Simulation summary

With PET-OMat-S (machine-learned potential), we obtain for trigonal SrSc$_2$HfO$_6$ (strontium scandium hafnium oxide) in P$\bar{3}$m1 an incompressibility of 141 GPa.

Experiment gives GaAs0.5Sb0.5 (alloy, F-43m) a band gap of 0.81 eV. Calculations on CuPt-ordered Ga$_2$AsSb with PBEsol+D3(BJ) yield a calculated bandgap energy of 0.0 eV.

Calculations on AgCuBi in C2/m with PBEsol yield a Debye temperature from elastic constants of 159.8 K.

With PET-OMat-S (machine-learned potential), we obtain for BaCaSb in P4/nmm a formation energy from the elements of -0.9 eV/atom.

With r²SCAN, we obtain for cubic intermetallic V$_3$Fe in Pm$\bar{3}$n (-2.25% (001) biaxial strain) a mean density of states in a window of roughly ±0.2 eV centred on E$_F$ of 0.752 states/eV per atom, a strain energy of 19.92 meV/atom and an average in-plane normal stress (+ tensile, − compressive) of -12.02 GPa.

Calculations on cubic intermetallic LiYAuIn in F$\bar{4}$3m (in the LiYAuAl lattice) with WC yield a calculated min. direct gap of 1.176 eV.

With TASK, we obtain for Ba2SrB2O6 in R-3m (remark: doubtful) a hole effective mass (harmonic mean over directions) of 1.910 m0.

With optB88-vdW, we obtain for monoclinic In$_3$SeS in P2/m a formation energy from the elements of -0.5 eV/atom.

Calculations on ZnZr3 in Cmcm with PBEsol yield a formation energy from the elements of -0.1 eV/atom.

Calculations on Si3Ge7 in R3m (+2% biaxial strain in the (0001) plane) with PET-OMat-S (machine-learned potential) yield a strain energy of 8.763 meV/atom and an average in-plane normal stress (+ tensile, − compressive) of 2.939 GPa.

In the lab, Si2N2O (Cmc21) shows a static permittivity of 6.1 (ceramic, sintered with lithium oxide additive). With r²SCAN, we obtain for orthorhombic Si$_2$N$_2$O (disilicon dinitride oxide) in Cmc2$_1$ a low-frequency dielectric constant of 6.

With PBEsol, we obtain for D022-Mn$_3$Ga a cell volume per atom of 12 A^3/atom.

Calculations on rhombohedral intermetallic SrCa$_3$Ag$_6$In$_2$ in R3m with PET-MAD-S 1.6 (machine-learned potential) (remark: without LO-TO splitting) yield a highest Γ-point phonon frequency of 168 cm^-1.

Calculations on orthorhombic Be$_2$CdSSe$_2$ in Cmc2$_1$ (in the Be$_2$ZnSSe$_2$ lattice) with PBEsol yield a lowest optical phonon frequency at Γ (imaginary shown as negative) of 57.77 cm^-1.

Measurements on unstrained Si3N4 (c (cubic), Fd-3m) find a band gap of 4.8 eV. Calculations on gamma-Si3N4 in Fd-3m (+3% biaxial strain in the (111) plane) with AM05 yield a calculated bandgap energy of 2.6 eV.

With rMGGAC, we obtain for tetragonal Cs$_2$WO$_4$ (caesium tungstate) in I$\bar{4}$2m (remark: doubtful) a hole effective mass (harmonic mean over directions) of 9.197 m0.